{"compound": "I3La3Ru", "space_group": "P21/m, #11", "system": "electron transport", "method": "r²SCAN with spin–orbit coupling", "remark": "The undoped crystal's own electrons and holes change the coefficient by 10 μV/K or more up to 10²⁰ per cm³ at 300 K, up to 10²¹ at 600 K and up to 10²¹ at 900 K, and the second set's often at heavier doping and lower temperature too. Those values, of which some even have their sign reversed, hang on the overlap, and on giving electrons and holes the same relaxation time. r2SCAN can close a real gap", "Seebeck coefficient (1e+19 cm⁻³ doping, 300 K) [μV/K]": -3, "Seebeck coefficient (1e+21 cm⁻³ doping, 300 K) [μV/K]": -28}
{"compound": "Ba2H7O7Tl", "space_group": "C2/c, #15", "system": "holes", "method": "HSE06 with spin–orbit coupling", "remark": "The holes are so heavy that they may hop rather than move in bands, which the calculation assumes", "Seebeck coefficient (1e+21 cm⁻³ doping, 300 K) [μV/K]": 130}
{"compound": "Ba3La4O9", "space_group": "R3", "system": "electrons", "method": "HSE06 with spin–orbit coupling", "Seebeck coefficient (1e+21 cm⁻³ doping, 300 K) [μV/K]": 8}
{"compound": "BaCa2Te3", "space_group": "P-3m1", "system": "holes", "method": "HSE06 with spin–orbit coupling", "Seebeck coefficient (1e+21 cm⁻³ doping, 300 K) [μV/K]": 19}
{"compound": "CaSb2Te4", "space_group": "R-3m, #166", "system": "electron transport", "method": "r²SCAN with spin–orbit coupling", "remark": "The undoped crystal's own electrons and holes change the coefficient by 10 μV/K or more up to 10¹⁸ per cm³ at 600 K and up to 10¹⁹ at 900 K, and the second set's often at heavier doping and lower temperature too. Those values hang on the gap, and on giving electrons and holes the same relaxation time. r2SCAN usually makes a gap too narrow. HSE06 gives these bands a gap of 0.53 eV", "Seebeck coefficient (1e+21 cm⁻³ doping, 300 K) [μV/K]": -27}
{"compound": "ordered Mg0.2Zn0.8Se", "space_group": "P3m1, #156", "system": "holes", "method": "HSE06 with spin–orbit coupling", "Seebeck coefficient (1e+18 cm⁻³ doping, 300 K) [μV/K]": 422, "Seebeck coefficient (1e+19 cm⁻³ doping, 300 K) [μV/K]": 238, "Seebeck coefficient (1e+20 cm⁻³ doping, 300 K) [μV/K]": 130, "Seebeck coefficient (1e+21 cm⁻³ doping, 300 K) [μV/K]": 40}
{"compound": "Li3Ag2Ge3", "space_group": "Pn-3m", "system": "electrons", "method": "HSE06 with spin–orbit coupling", "Seebeck coefficient (1e+20 cm⁻³ doping, 300 K) [μV/K]": -16}
{"compound": "CaCu2O4", "space_group": "I41/a, #88", "system": "holes", "method": "HSE06 with spin–orbit coupling", "remark": "The holes are so heavy that they may hop rather than move in bands, which the calculation assumes", "Seebeck coefficient (1e+18 cm⁻³ doping, 300 K) [μV/K]": 818, "Seebeck coefficient (1e+19 cm⁻³ doping, 300 K) [μV/K]": 620, "Seebeck coefficient (1e+20 cm⁻³ doping, 300 K) [μV/K]": 422, "Seebeck coefficient (1e+21 cm⁻³ doping, 300 K) [μV/K]": 225}
{"compound": "Ag2Ta4O11", "space_group": "R-3c", "system": "holes", "method": "HSE06 with spin–orbit coupling", "Seebeck coefficient (1e+21 cm⁻³ doping, 300 K) [μV/K]": 146}
{"compound": "Ba3Mg2Sb4", "space_group": "C2/m, #12", "system": "holes", "method": "r²SCAN with spin–orbit coupling", "remark": "The undoped crystal's own electrons and holes change the coefficient by 10 μV/K or more up to 10²⁰ per cm³ at 300 K, up to 10²⁰ at 600 K and up to 10²⁰ at 900 K, and the second set's often at heavier doping and lower temperature too. Those values, of which some even have their sign reversed, hang on the overlap, and on giving electrons and holes the same relaxation time. r2SCAN can close a real gap. HSE06 gives these bands no gap", "Seebeck coefficient (1e+21 cm⁻³ doping, 300 K) [μV/K]": 13}
{"compound": "half-Heusler PtSnTi", "system": "electron transport", "method": "HSE06 with spin–orbit coupling", "Seebeck coefficient (1e+18 cm⁻³ doping, 300 K) [μV/K]": -629, "Seebeck coefficient (1e+19 cm⁻³ doping, 300 K) [μV/K]": -431, "Seebeck coefficient (1e+20 cm⁻³ doping, 300 K) [μV/K]": -237, "Seebeck coefficient (1e+21 cm⁻³ doping, 300 K) [μV/K]": -84}
{"compound": "Bi3STe2", "space_group": "P-3m1, #164", "system": "electron transport", "method": "r²SCAN with spin–orbit coupling", "remark": "The undoped crystal's own electrons and holes change the coefficient by 10 μV/K or more up to 10²⁰ per cm³ at 300 K, up to 10²⁰ at 600 K and up to 10²¹ at 900 K, and the second set's often at heavier doping and lower temperature too. Those values, of which some even have their sign reversed, hang on the gap, and on giving electrons and holes the same relaxation time. r2SCAN usually makes a gap too narrow. HSE06 gives these bands a gap of 0.04 eV", "Seebeck coefficient (1e+19 cm⁻³ doping, 300 K) [μV/K]": 43, "Seebeck coefficient (1e+21 cm⁻³ doping, 300 K) [μV/K]": -29}